Computed values

At the PBEsol+D3(BJ) level, Hg5S4Te (I-4m2) (remark: doubtful: it includes the strain energy of another functional's geometry) shows a formation energy of -0.16 eV/atom.

At the PBEsol+D3(BJ) level, monoclinic ordered Mg<sub>0.25</sub>Zn<sub>0.75</sub>S (Pm, #6) shows a formation energy of -1.00 eV/atom.

At the r²SCAN level, rhombohedral C<sub>2</sub>MoTi (R3m, #160) shows a formation energy of -0.64 eV/atom.

According to rev-vdW-DF2, rhombohedral As<sub>5</sub>Au<sub>3</sub>In<sub>2</sub> (R3m, #160) (remark: doubtful: it includes the strain energy of another functional's geometry) has a formation energy of 0.17 eV/atom.

According to vdW-DF-C09, As4S5 (P21) (remark: doubtful: it includes the strain energy of another functional's geometry) has a formation energy of -0.21 eV/atom.

At the HSE level, orthorhombic AgCsRbSb (Ama2, #40) shows a formation energy of -0.44 eV/atom.

According to WC, C<sub>2</sub>Ti<sub>3</sub>Zn MAX phase has a formation energy of -0.75 eV/atom.

According to PET-OMat-S (machine-learned potential), cubic Cu<sub>5</sub>Y (F-43m, #216) has a formation energy of -0.17 eV/atom.